Calculated properties

Q: What does DFT (r2SCAN) give for Na_i at the core of the undissociated screw dislocation in SiC (F-43m, No. 216) (Burgers vector 1/2⟨110⟩, line along ⟨110⟩, core structure: glide set, reconstructed with a double period, one defect per 12.3 Å of line) (remark: not checked against measurements)?
A: The core-site defect level (+3/+1) above bulk E_v is 0.40 eV, the core-site defect level (+1/0) above bulk E_v is 0.89 eV and the core-site defect level (0/-1) above bulk E_v is 1.56 eV.

Task: estimate the hybrid DFT (HSE06) result for Mg at the Sn position in rutile SnO2 (P4_2/mnm, No. 136) (total magnetic moment 3 μB for q = +1 and 2 μB for q = 0) (remark: the same atoms are lower as another defect; the spin is unsure; from an extrapolated curve; such barriers missed their lab check, and real ones can be far lower).
Answer: Marcus hole-capture barrier, q = 0 0.08 eV

Q: What does RPBE give for an isolated Pt adatom on Cu(100) under 3% biaxial compressive strain (remark: the same calculation in r2SCAN+rVV10 missed its lab check on metal adatoms)?
A: The E_ad, free-atom reference (negative for exothermic adsorption) is -4.367 eV.

Task: estimate the binary-encounter-Bethe (BEB) theory on G0W0 levels//ωB97X-D3(BJ) result for gaseous As(tBu)Cl2 (name: (tert-butyl)dichloroarsine) (remark: not checked against measurements).
Answer: Maxwellian EII rate coefficient at kT_e = 2 eV 4.9e-16 m³/s, Maxwellian EII rate coefficient at kT_e = 3 eV 4.3e-15 m³/s, Maxwellian EII rate coefficient at kT_e = 5 eV 3e-14 m³/s and Maxwellian EII rate coefficient at kT_e = 10 eV 1.6e-13 m³/s

Q: What does r²SCAN+rVV10//rev-vdW-DF2 give for adsorbed RuCl2(CO)3 splitting into adsorbed RuCl2(CO)2 and adsorbed CO on the Al-terminated (100) facet of RuAl, precovered with 3.7 C2H5 nm⁻² (1.07 nm² surface supercell) (remark: the same calculation in rev-vdW-DF2 missed its lab check on clean surfaces' barriers; the layer rearranges into a higher form than its reference, and a lower one may exist)?
A: The forward barrier E_a,fwd, referenced to the adsorbed reactant is 0.82 eV.

Q: What does r²SCAN+rVV10 give for the etch step (*Ge)2(*GeCl)SiCl + Cl(g) → (*Ge)(*GeCl)SiCl2 + *Ge• (Cl• breaking the Si-Ge back bond, from the Si side; Ge in place of three of the site's Si neighbours) on (2×1)-reconstructed Si(100) carrying one Cl on every dimer atom (surface unit cell of 1.18 nm²) (remark: this method missed its lab check on barriers; its electronic state is in doubt; semilocal DFT tends to lower or remove radicals' barriers; the saddle covers only part of the step; the saddle may be that of another motion)?
A: The transition-state energy relative to the final state, E_TS − E_FS is 0.55 eV.

Task: estimate the PBEsol on rescaled r²SCAN geometries result for Cl trapped at a vacancy of Hf in HfN (Fm-3m) (Cl next to 6 N and 4 Hf, including the vacancy's formation, Cl taken from HCl with release of H2, removed Hf referred to the pure element) (remark: not checked against measurements).
Answer: heat of solution without zero-point correction 6.53 eV and energy of solution corrected for zero-point vibrations using r2SCAN frequencies 6.53 eV

Q: What does HSE06 on r²SCAN+rVV10 geometries give for polar orthorhombic (Pca21) HfO2 with Ca on 6.25% of the cation sites and compensating vacancies on 3.12% of the O sites ((111) film at 0% biaxial strain, one quasi-random Hf30Ca2O62 cell, lowest unconstrained path found for polarization reversal in 32 formula units) (remark: not checked against measurements)?
A: The polarization switching barrier is 36.2 meV per formula unit.

Q: What does r²SCAN+rVV10 give for an Ag(001) top electrode / P4mm BaTiO3(001) / SrO-terminated SrRuO3(001) bottom electrode stack under short-circuit conditions (17 cation planes thick, ending in TiO2, cubic perovskite SrRuO3 and fcc Ag strained to fit the film, abrupt single-domain model, polarized away from the top interface, reached by spontaneous reversal from the opposite polarity, at the interface that the polarization points toward) (remark: not checked against measurements)?
A: The surface density of contacts between the film's Ti and the electrode's O is 6.4 per nm², the closest Ti(film)···O(electrode) contact is 1.81 angstrom, the interatomic distance averaged over Ti(film)···O(electrode) contacts is 1.81 angstrom, the surface density of contacts between the film's O and the electrode's Sr is 25.4 per nm², the closest O(film)···Sr(electrode) contact is 2.85 angstrom and the interatomic distance averaged over O(film)···Sr(electrode) contacts is 2.85 angstrom.

Task: estimate the LAK on r²SCAN geometries result for R3m InGaZnO4 with 25% of the In atoms replaced by Pb (3.1×10²¹ cm⁻³) (Ga and Zn ordered into separate layers, periodic impurities in the neutral charge state, lattice vectors from r2SCAN before doping, SOC off) (remark: not checked against measurements; its carriers are neither clearly free nor bound; the conduction band edge is ill-defined).
Answer: shift of the lowest majority-spin component of the split CBM relative to the undoped CBM -1.218 eV, lowest majority-spin CBM sublevel spectral weight 60 %, doping-induced shift of the second-lowest majority-spin CBM sublevel 1.099 eV and spectral weight of level 2 (second-lowest in energy) of the split conduction band edge, majority spin 38 %

Q: What does PBEsol ΔSCF on r²SCAN+rVV10 geometries give for a surface Hf atom (bonded to 6 O, and to O of the adsorbate; 1.6 Å below the adsorbate-free surface's top heavy atom) beside the adsorbed product of the step O-H* + O-AlMe(OiPr)* → (O)2Al(OiPr)* + CH4 (earlier: AlMe2(OiPr) monomer binds at O-H and loses Me as CH4) on hydroxylated monoclinic HfO2(-111), with 2.3 terminal OH and 2.3 bridging OH per nm² (coverage 0.76 per nm²) (remark: its lab check passed, but had no case like this; the product may have lower forms; less sure for a transition metal in a compound)?
A: The Hf 4f7/2 relative binding energy (substrate line set to zero) is 0.23 eV.

Q: What does r²SCAN ΔSCF on r²SCAN+rVV10 geometries give for an I atom (bonded to Si, and to Si and Co of the surface; one of 2 alike) of intact adsorbed SiI4 on bare CoSi2(111) slab whose topmost trilayer is Si–Co–Si (adsorbate coverage of 0.91 per nm²) (remark: its lab check passed, but had no case like this; at best metastable, as a reacted form is lower)?
A: The BE(I 3d5/2) relative to the Fermi edge with single-line experimental calibration is 619.76 eV.

Q: What does PBEsol on r²SCAN+rVV10 geometries give for rock-salt MgO with 2 B for Mg and 1 Mg vacancy in 16 formula units (lowest arrangement found, stress-free, space group Fmm2, pseudocubic axes a ≤ b ≤ c) (remark: not checked against measurements)?
A: The a-axis Born effective charge averaged over the O atoms is -1.88 e, the mean O BEC along b is -1.88 e and the site-averaged BEC of O along c is -1.87 e.

Q: What does HSE06 ΔSCF on r²SCAN geometries give for an O atom (neighbours Zn at 1.89 Å (which has 3 O), Ga at 1.94 Å (5 O), Zn at 2.09 Å (4 O), In at 2.17 Å (6 O); 2.84 Å from the defect) at an O vacancy holding one H (charge +1; as H on metal; the missing O was bonded to 3 In and 1 Zn; nearest metals In at 2.2 Å, In at 2.3 Å, Zn at 2.5 Å, In at 2.6 Å and Ga at 3.3 Å) in amorphous In-Ga-Zn-O (In:Ga:Zn = 4:1:1) (remark: not checked against measurements; a learned potential made the glass; without the cell's charged background, about 0.2 eV higher per unit of positive charge)?
A: The ΔBE(O 1s) relative to the O mean in the defect-free film is 0.58 eV.

Task: estimate the HSE06 on r²SCAN+rVV10 geometries result for polar orthorhombic (Pca21) Hf0.5Zr0.5O2 with Ba on 3.12% of the cation sites and compensating vacancies on 1.56% of the O sites (ε = -1% (biaxial), (111) film, Zr16Hf15BaO63 SQS supercell, uniform P reversal, oxygen moving across the cation planes via a Pbcm structure) (remark: not checked against measurements).
Answer: polarization switching barrier 162.9 meV per formula unit

Q: What does HSE06 ΔSCF give for an O atom (bonded to 2 Si at 1.63 to 1.65 Å with an angle of 168°; 2.9 Å from the defect's centre; 1.3 Å into the amorphous SiO2 from the interface) at a regular Si-Si bond with added N (charge 0; spin moment 1 μB; 1.2 Å into the Si from the interface) in a stack of crystalline Si(001) with a nitrided SiO2 overlayer (remark: atoms' shifts narrowly missed their lab check; one small model of the interface; the mean of any spin-split line)?
A: The O 1s binding energy shift with respect to the same atom without the defect is -0.17 eV.

Q: What does RPBE on rescaled r²SCAN geometries give for O migration by the interstitial mechanism in WN (Pm-3m) (at rest O takes a site of N and pushes that atom out) (remark: not checked against measurements; the lowest interstitial has a host atom off its site, which may take a high barrier to reach; in the undisturbed crystal it would dissolve less, bind to vacancies much more strongly and perhaps move faster; the barrier for three-dimensional diffusion is at rougher settings; one hop wasn't confirmed by a DFT saddle, so a barrier may be higher; a lower path may have been missed; reaching this path from the most stable site may cost more)?
A: The E_m (3D diffusion, without ZPE) is 5.33 eV and the energy barrier to diffusion in 3D with zero-point vibrational energy from r2SCAN is 5.32 eV.

Q: What does optB88-vdW//rev-vdW-DF2 give for the reaction H2O* → OH* + H* on Si/Ti-terminated Ti5Si3(0001) (remark: not checked against measurements; the program warned about an electronic state)?
A: The energy of reaction with all species adsorbed separately is -2.83 eV.

Task: estimate the RPBE//rev-vdW-DF2 result for the elementary reaction MoBr4(ads) + SiH3(ads) → MoBr3(ads) + SiH3Br(ads) on Si-terminated hex-MoSi2(10-11) (remark: the surface itself rearranges; the path's real top is probably higher; only an estimate, as no saddle converged; further bonds break past the saddle).
Answer: activation barrier with respect to the separately adsorbed reactants 0.45 eV

Task: estimate the DD-RSH-CAM result for Br at the O position in cubic Sc2O3 (remark: an unsure finite-size correction; the carriers may be the host's own; a charge may not be stable; the host's gap may be too wide; this method missed its lab check).
Answer: (+5/+4) transition level above the valence band 1.19 eV and (+5/+4) transition level below the conduction band 6.09 eV

Q: What does LAK with a full core hole on r²SCAN geometries give for the O atom (of those within 4 Å) whose 1s level changes most at an O vacancy (charge 0) in amorphous In-Ga-Zn-O (In:Ga:Zn = 3:1:1) (remark: such values missed their lab check; a learned potential made the glass; some sites may ionize in a larger cell; some sites aren't minima in HSE06; some sites include a lasting rearrangement of the glass)?
A: The O K-edge onset for O bonded to 3 In (σ = 0.25 Mb, 1 eV broadening, calibrated to expt. ZnO peak, avg. of 6 sites) is 530.60 eV, the photon energy at which the O K-edge cross-section first reaches 0.25 Mb, averaged over the 4 sites bonded to 3 In and 1 Ga (1 eV broadening, calibrated to the measured ZnO peak) is 531.70 eV, the mean O K-edge absorption onset over the 3 sites bonded to 1 In, 1 Ga and 2 Zn (cross-section threshold 0.25 Mb, 1 eV broadening, calibrated to the measured ZnO peak) is 532.01 eV, the spectral center of mass of the oxygen K-edge XAS within 528–548 eV, after 1 eV broadening and alignment to the measured ZnO peak, mean over 31 sites is 538.39 eV, the normalized first moment of the O K-edge XAS over 528–548 eV (1 eV broadening, energy axis aligned to the experimental ZnO peak, lowest of 31 sites) is 537.83 eV and the O K-edge XANES centroid energy (max. of 31 sites, range 528–548 eV, broadening 1 eV, calibrated to the expt. ZnO peak) is 538.85 eV.

Task: estimate the r²SCAN+rVV10 result for the reaction O-H* + SiH3(NiPr2) → O-SiH3* + HNiPr2 (first ligand exchange) on hydroxylated wurtzite ZnO(0001), with 5.6 bridging OH per nm² (1.08 nm² cell) (remark: this method missed its lab check on barriers; a barrierless path may exist; a higher saddle may lie on the way; other bonds change too; the path ends above the lowest product, and the step's own rise may be far lower; the polar slab has an unscreened field).
Answer: overall energy barrier including desorption (largest rise from any state to a later one) 1.35 eV

Task: estimate the DFT (r2SCAN) result for substitutional Nb on the Ta site in amorphous Ta50N32O18 (averaged over sites) (remark: a learned potential made the glass).
Answer: Bader charge of Nb 1.21 e, atoms-in-molecules (AIM) volume of Nb 13.3 Å3, magnetic moment per Nb atom 0 Bohr magnetons and nearest-neighbor distance of Nb 2.10 angstrom

Task: estimate the HSE06 on r²SCAN geometries result for an In atom (bonded to 7 O; to 6 O without the defect; 4.00 Å from the defect) at interstitial H (charge -1; as H on metal; nearest metals Ga at 1.9 Å, In at 1.9 Å, Ga at 3.0 Å, Ga at 3.2 Å and Ga at 3.3 Å) in amorphous In-Ga-Zn-O (In:Ga:Zn = 2:3:1) (remark: such values missed their lab check, which had only other elements; a learned potential made the glass; usually not the lowest form at this charge).
Answer: indium-115 quadrupolar coupling C_Q -154 MHz

Task: estimate the PBEsol ΔSCF on HSE06 geometries result for an O atom (bonded to 1 H at 0.96 Å and 1 Ge at 1.73 Å with an angle of 117°; bonded to the added H; 2.0 Å into the amorphous GeO2 from the interface) at interstitial H (charge -1; 2.6 Å into the amorphous GeO2 from the interface) in a stack of GeO2 on Ge(001) (remark: atoms' shifts narrowly missed their lab check; one small model of the interface; atoms move off their sites; the H stays a proton, with its electrons on the stack's own atoms).
Answer: E_B − ⟨E_B⟩ for O 1s (average taken inside the amorphous GeO2 without the defect) 0.29 eV, initial-state O 1s CLS vs. the mean line of the defect-free a-GeO2 interior -0.01 eV and total minus initial-state O 1s BE shift, both measured from the mean line inside the amorphous GeO2 with the defect absent 0.30 eV

Task: estimate the hybrid DFT (HSE06) result for F on O's site next to Fe on Ga's site in beta-Ga2O3 (C2/m) (charge 0, spin 2, on the O site with 3 Ga at a mean 1.91 Å and the Ga site with 6 O at a mean 2.00 Å, about C1 symmetry, nucleus: Ga with 4 O at 1.81 to 1.86 Å, 3.37 Å from the atom with the most spin).
Answer: ⁶⁹Ga quadrupole coupling constant 17.6 MHz, η 0.45, atomic spin population (Voronoi partitioning) 0.005 electrons, PAW-sphere s spin population of the atom 0.002 electrons, net p-electron spin within the atom's projector augmented-wave sphere 0.003 electrons and atomic d spin population ρ_d (PAW sphere) 0.001 electrons

Task: estimate the HSE06 on r²SCAN geometries result for an O atom (bonded to 3 Ga; 3.06 Å from the defect) at an O vacancy holding one H (charge -1; as H on metal; the missing O was bonded to 1 In and 3 Ga; nearest metals Ga at 1.8 Å, Ga at 2.0 Å, In at 2.5 Å, Ga at 2.5 Å and Ga at 3.1 Å) in amorphous In-Ga-Zn-O (In:Ga:Zn = 1:4:1) (remark: such values missed their lab check; a learned potential made the glass; metals trap two of the electrons, and in HSE06 such forms are almost never as stable as charge +1).
Answer: C_Q(¹⁷O) 4.58 MHz

Task: estimate the rev-vdW-DF2 result for an adsorbed layer of NH on Al-terminated Ni2Al3(10-11) (1.21 nm² surface supercell) (remark: the surface itself rearranges).
Answer: WF at 6.6 per nm² 2.88 eV, average net Bader charge on each adsorbate at 6.6 nm^-2 -1.66 e, WF at 8.3 per nm² 2.81 eV, average net Bader charge on each adsorbate at 8.3 nm^-2 -1.64 e, WF at 10.8 per nm² 2.44 eV and average net Bader charge on each adsorbate at 10.8 nm^-2 -1.61 e

Q: What does HSE06 ΔSCF on r²SCAN geometries give for antisite Si on the Hf sublattice complexed with an O monovacancy in hafnon (HfSiO4) (charge +2, atom: O with 2 Si at 1.66 to 1.76 Å and 1 Hf at 2.32 Å, 4.3 Å from the defect) (remark: such values missed their lab check)?
A: The O 1s core-level shift (CLS) referenced to the ideal bulk crystal is 1.59 eV.

Task: estimate the r²SCAN+rVV10 result for the NH2 + bare WC(0001) (W-terminated) system (molecular adsorption, coverage 1.14 nm⁻²) (remark: this method missed its lab check; at best metastable, as a reacted form is lower in r2SCAN+rVV10).
Answer: E_slab+ads − E_slab − E_ads,free -4.00 eV

Q: What does BEEF-vdW on rescaled rev-vdW-DF2 geometries give for In-substituted C54-TiSi2(131) (one Ti site, 0.6 Å below the Si/Ti-terminated surface) (a < b < c setting, In relaxes off-site) (remark: the same calculation in rev-vdW-DF2 missed its lab check on pure metals)?
A: The ΔE for host + InH3(g) → host with In in place of one Ti + 3/2 H2(g) + Ti(s) is 0.31 eV and the solute segregation energy (zero at the corresponding site 4.6 Å deep, negative where this site is more stable) is -1.62 eV.

Task: estimate the r²SCAN+rVV10 result for the band of the C-C stretch of CH bonded to two C and Hf (the lower in wavenumber of 2 such; one mode per cell) at the reacting site after the step O-Hf(C5H5)(NMe2)(OH)* + H2O → O-Hf(C5H5)(OH)2* + HNMe2 (earlier: HfCp(NMe2)3 binds at O-H and loses NMe2 as HNMe2, then H2O replaces the grafted group's NMe2 with OH, releasing HNMe2) on (101) surface of α-cristobalite SiO2 with 4.9 Q³ silanols/nm² (1.6 nm² supercell) (remark: the product may have lower forms).
Answer: mean internuclear distance r of the bonds taking part in the stretch 1.417 angstrom and Cartesian interatomic force constant along the bond 28.8 eV/Å²